Task: estimate the DFT (r2SCAN) result for Ti2B3 (space group Cmcm).
Answer: volume 9.3 Å³/atom